Calculated properties

## amorphous InGaZnO₄ (a-InGaZnO₄), O atom (bonded to 3 In and 1 Zn; 3.87 Å from the defect) at interstitial H (charge -1; as H on metal; nearest metals Zn at 1.7 Å, In at 1.8 Å, Zn at 2.8 Å, In at 2.8 Å and Ga at 2.9 Å)
r2SCAN meta-GGA results
remark: not checked against measurements; a learned potential made the glass; usually not the lowest form at this charge; without the cell's charged background, about 0.2 eV higher per unit of positive charge; with the core hole its sign may differ
ΔEB(O 1s, initial state) with respect to the pristine-film O average: -0.23 eV
initial-state O 1s core-level binding energy shift relative to the same atom in the defect-free structure: 0.09 eV

## Ru(10-11) slab with a CN adsorbate layer, periodic surface cell of 0.93 square nanometres
rev-vdW-DF2 results
work function at a coverage of 9.7 per nm²: 7.47 eV
layer-averaged Bader charge of the adsorbates at a surface density of 9.7 nm⁻²: -0.56 e
work function at a coverage of 10.8 per nm²: 7.81 eV
layer-averaged Bader charge of the adsorbates at a surface density of 10.8 nm⁻²: -0.53 e

## Si₀.₅Ge₀.₅(100)-(2×1) with its dimer atoms each bearing one F, etch step (*Ge)2SiF2 + HF(g) → (*Ge)SiF3 + *GeH (HF breaking the Si-Ge back bond; once the site has reacted with 1 F2), 1.22 nm² cell, Si site starting with 1.58 and 1.59 Å bonds to F and 2.37 and 2.37 Å bonds to Ge
transition-state theory on rev-vdW-DF2//r2SCAN+rVV10 results
remark: r2SCAN+rVV10 missed its lab check on barriers; one random arrangement of the alloy
log10(rate/s⁻¹) per free site, from the gas at 1 Torr and 25 °C: -11.8
log10(rate/s⁻¹) per free site, from the gas at 1 Torr and 250 °C: -5.8
log10(rate/s⁻¹) per free site, from the gas at 1 Torr and 600 °C: -2.4
lg(k/s⁻¹) at 25 °C, reactant already adsorbed: -8.7
lg(k/s⁻¹) at 250 °C, reactant already adsorbed: 0.2
lg(k/s⁻¹) at 600 °C, reactant already adsorbed: 4.9

## amorphous Ga₂O₃ (a-Ga₂O₃), O atom (neighbours Ga at 1.84 Å (which has 4 O), Ga at 1.86 Å (4 O), Ga at 1.91 Å (5 O)), quenched, defect-free, sample ID 1
HSE06 ΔSCF on r2SCAN geometries results
remark: not checked against measurements; a learned potential made the glass
O 1s XPS binding energy shift vs. the mean over O atoms in the defect-free film: -0.13 eV

## clean Si(001)-(2×1), reaction GeH3Cl(g) → GeH3* + Cl* (dissociative adsorption; the two halves go to facing atoms of two dimer rows) at whichever two nearby dimer atoms give the lowest path (bare Si and bare Si), 2.36 nm² simulation cell
r2SCAN+rVV10 results
remark: this method missed its lab check on barriers; a state with two lone dangling bonds may have a lower, spin-polarized form; the saddle may be that of another motion
ΔE‡ (from the adsorbed state): 0.03 eV
ΔETS with reactants at infinite separation as reference: -0.61 eV
Ea,rev: 1.88 eV
effective energy barrier (largest climb from any state to any later state on the path): 0.03 eV

## substitutional Ru at the Ir site 3.5 Å below the Si-terminated IrSi(011) surface, b < a < c setting
BEEF-vdW on rescaled rev-vdW-DF2 geometries results
remark: the same calculation in rev-vdW-DF2 missed its lab check on pure metals
substitution energy of Ru for Ir relative to bulk Ru and bulk Ir: 0.31 eV

## gas-phase reaction WHF4 → WF3 + HF
CCSD(T)//PBE0-D3(BJ) results
remark: not checked against measurements; the products need a change of spin
single-step barrier height in enthalpy at 298 K: 190.3 kJ mol⁻¹

## As in place of one Cu atom in the top plane of the Cu(111) surface
BEEF-vdW on rescaled rev-vdW-DF2 geometries results
remark: the same calculation in rev-vdW-DF2 missed its lab check on pure metals
As-on-Cu defect formation energy E_f (chemical potentials: gas-phase AsH₃ − 3/2 H₂ for As, elemental solid for Cu): -1.38 eV
segregation energy relative to the equivalent site 4.1 Å below the surface (negative if this site is favored): -0.94 eV

## dehydrated amorphous SiO₂ surface exposing strained silicon atoms and bearing 1.4 free OH groups per square nanometer, C atom (in C3H5O2; bonded to 2 O and C) of reacted EtCOOH (split into C3H5O2 (on Si) and H (on O)), areal coverage of 0.69 per square nanometer
PBEsol ΔSCF on r2SCAN+rVV10 geometries results
remark: not checked against measurements; one small patch, and a learned potential made the glass; the surface is metastable, as it has a lower form; other products may be lower; less sure, as electrons probably drifted into a level that the hole pulls down
core-level C 1s binding-energy shift (relative to C bonded to 2 O and C in gaseous EtCOOH): -0.07 eV

## uncovered, distorted (100) face of TaN in its cubic phase, C atom (bonded to 3 H and N; one of 2 alike) of intact adsorbed SiMe3(NMe2), areal coverage of 0.65 per square nanometer
RPBE ΔSCF on r2SCAN+rVV10 geometries results
remark: its lab check passed, but had no case like this; the thin slab distorts; the surface is metastable, as it has a lower form; the slab is probably too thin, so it may be 0.4 eV off; at best metastable, as a reacted form is lower; the hole is probably overscreened in this small cell
carbon 1s electron binding energy below the Fermi level after calibration against a single experimental peak: 286.85 eV

## gas-phase reaction As(NEt2)3 → As(NHEt)(NEt2)2 + C2H4
transition-state theory on CCSD(T)//PBE0-D3(BJ) results
remark: not checked against measurements
log10[k∞(200 °C)/s⁻¹]: -16.1
log10[k∞(300 °C)/s⁻¹]: -10.9
log10[k∞(400 °C)/s⁻¹]: -7.3

## the product complex of the gas-phase protolysis NbF5 + HI → NbF4I + HF, singlet
r2SCAN-D4//ωB97X-D3(BJ) results
remark: not checked against measurements
H − H(separated reactants) at 298 K: 14.2 kJ mol⁻¹

## layered hexagonal (held flat) AlN with La on 8.33% of the cation sites, clamped to the wurtzite phase's (0001) plane at -1% biaxial strain, one quasi-random Al44La4N48 cell
DFT (PBEsol) results
remark: not checked against measurements
lattice parameter a: 3.155 angstrom
c lattice parameter: 4.841 angstrom

## 4H-SiC (P63mc), Zn on C's site, 4H polytype, hexagonal (h) C site, charge +1, 3 unpaired electrons
DFT (PBEsol) results
remark: its small supercell probably lowers the symmetry; from a small supercell, whose images affect the defect strongly
on-site force constant of Zn along the softest direction: 14.6 eV/Å²
middle eigenvalue of the on-site force-constant matrix of Zn: 15.2 eV/Å²
largest eigenvalue of the on-site force-constant matrix of Zn: 15.3 eV/Å²

## the gas-phase reaction MoCp2 + Si(NH2)4 → MoH(NHSi(NH2)3)Cp2, second reactant: a molecular model of an amino group; surface modeled: silicon nitride
PW6B95-D3(BJ)//ωB97X-D3(BJ) results
remark: not checked against measurements
enthalpy of reaction at 298 K: -61.6 kJ mol⁻¹

## Mo((CH3)3CN)2(N(CH3)2)(NH) adsorbed on Mo/N-terminated β-Mo2N(001)
r2SCAN+rVV10//rev-vdW-DF2 results
remark: the same calculation in rev-vdW-DF2 missed its lab check; the program warned about an electronic state
formation energy relative to Mo(s), CH₄(g), NH₃(g) and H₂(g): 3.82 eV